DFT results

| Crystal | Space group | System | Functional | Remark | Result | lab value |
|---|---|---|---|---|---|---|
| MoSnS2Se2 | P3m1 | +1.6% biaxial strain in the (0001) plane | PBE+D3(BJ) | - | volume 21.1 Å³/atom | - |
| NbZrCN | P4/mmm | - | PET-MAD-S 1.6 (machine-learned potential) | - | lowest optical phonon at the zone centre (negative if imaginary) 170.8 cm⁻¹ | - |
| Ga2Ir | P4/mmm | - | DFT-PBE | doubtful | mean Fermi velocity 6.666 10⁵ m/s | - |
| NiHfGe2 | Pmc2_1 | +1.5% biaxial strain in the (001) plane, other dimensions held | DFT-PBE | - | mean distance to the nearest neighbour 2.523 Å; shortest distance from Ni to its first shell of neighbours 2.424 Å; longest distance from Ni to its first shell of neighbours 2.574 Å | - |
| SnSSe | - | atomically thin sheet | PET-OMAD-S (machine-learned potential) | without LO-TO splitting | top optical phonon 321 cm-1 | - |
| Hf2CaBaO6 | Pmm2 | - | DFT-PBEsol | - | volume 14.0 Å³/atom | - |
| Al2InSc2N5 | R-3m | - | PET-MAD-S 1.6 (machine-learned potential) | without LO-TO splitting | top optical phonon 728 cm-1 | - |
| Ti2ZrSr3O9 | P-3m1 | - | optB88-vdW | - | mean electron mass 0.62 m_e | - |
| PbZn2PAs | P4mm | - | DFT-PBE | - | lattice constant a 4.149 Å; lattice constant c 7.016 Å; density 6.101 g/cm³; mean distance to the nearest neighbour 2.613 Å | - |
| YSc2GaN4 | P4/mmm | +0.75% biaxial strain in the (001) plane | DFT-PBE | - | strain normal to the (001) plane -0.509 % | - |
| molybdenum diphosphide | Cmc2_1 | +4.5% shear strain between [100] and [010] | PET-MAD-S 1.6 (machine-learned potential) | - | energy relative to the unstrained cell 9.745 meV/atom; shear stress 4.644 GPa | - |
| Pb5SiC2 | P3m1 | +0.75% biaxial strain in the (0001) plane | DFT-PBEsol | - | lattice constant a 3.352 Å; lattice constant c 18.80 Å; density 9.874 g/cm³; mean distance to the nearest neighbour 2.494 Å; shortest distance from C to its first shell of neighbours 1.439 Å; longest distance from C to its first shell of neighbours 1.439 Å | - |
| GeSi7 | P-4m2 | - | DFT-PBE | - | lattice constant a 3.892 Å; lattice constant c 10.98 Å; density 2.688 g/cm³; mean distance to the nearest neighbour 2.376 Å | - |
| SiGe | Pmma | -0.5% biaxial strain in the (001) plane | PET-OMat-S (machine-learned potential) | - | energy relative to the unstrained cell 0.470 meV/atom; mean in-plane stress, positive in tension -0.688 GPa | - |
| SnGe2O6 | C2 | -1.2% biaxial strain in the (001) plane | DFT-PBE | - | energy relative to the unstrained cell 1.049 meV/atom; mean in-plane stress, positive in tension -0.617 GPa | - |
| CdCoO3 | P4/mmm | - | DFT-PBEsol | - | net moment 0.48 μB/atom | - |
| cadmium metastannate | C2/m | +1% biaxial strain in the (001) plane | DFT (LDA) | - | energy relative to the unstrained cell 1.431 meV/atom; mean in-plane stress, positive in tension 1.868 GPa | - |
| W5Mo | Cmmm | at 3 GPa | DFT-PBE | - | volume 15.9 Å³/atom | - |
| SnCd2Ag4Mg | R-3m | -0.5% uniaxial strain along [0001] | DFT-PBE | - | mean transverse strain 0.129 % | - |
| rock-salt rubidium hydride | - | -3% biaxial strain in the (001) plane | DFT-PBEsol | - | density 2.935 g/cm³; mean distance to the nearest neighbour 2.865 Å; shortest distance from Rb to its first shell of neighbours 2.865 Å; longest distance from Rb to its first shell of neighbours 2.981 Å; strain normal to the (001) plane 0.948 % | unstrained RbH (cubic, Fm-3m): density = 2.6 g/cm³ (298 K) |
| InFeO3 | R32 | - | DFT-PBE | not the ground state; doubtful: the gap is so narrow that the bands may be inverted | mean electron mass 2.64 m_e | - |
| carbon | Fd-3m | - | rVV10 | - | longitudinal speed of sound in a polycrystal 17.85 km/s; transverse speed of sound in a polycrystal 12.15 km/s; elastic Debye temperature 2200 K | longitudinal speed of sound = 18350 m/s (diamond, 293 K), transverse speed of sound = 12300 m/s (diamond), Debye temperature = 2230 K (diamond) |
| SnZrMg4Si2N8 | P1 | - | PET-OMat-S (machine-learned potential) | - | bulk modulus 139 GPa | - |
| Sc2Ge2Te5 | P3m1 | P3m1 order with 36% unlike pairs | DFT (LDA) | - | calculated band gap 0.00 eV | - |